{"compound": "orthorhombic BiAsO₃", "space_group": "Pna2₁", "method": "r²SCAN+D4", "magnetic moment [μB/atom]": 0.00}
{"compound": "orthorhombic W₃O₈", "space_group": "Cmmm", "method": "r2SCAN meta-GGA", "magnetic moment [μB/atom]": 0.00}
{"compound": "Ga4Te5", "space_group": "R32", "method": "r²SCAN+rVV10", "magnetic moment [μB/atom]": 0.00}
{"compound": "TiNb2MoB4C2", "space_group": "R3m", "method": "DFT (PBEsol)", "magnetic moment [μB/atom]": 0.00}
{"compound": "monoclinic HgTe₆", "space_group": "C2", "method": "r2SCAN meta-GGA", "magnetic moment [μB/atom]": 0.00}
{"compound": "tetragonal AlGa₄Co", "space_group": "I4/mcm", "method": "r2SCAN meta-GGA", "magnetic moment [μB/atom]": 0.00}
{"compound": "tetragonal Ta₂Sr₃O₈", "space_group": "I4₁/a", "method": "r2SCAN meta-GGA", "magnetic moment [μB/atom]": 0.00}
{"compound": "rhombohedral InBeAsTe", "space_group": "R3m", "method": "r²SCAN+rVV10", "magnetic moment [μB/atom]": 0.00}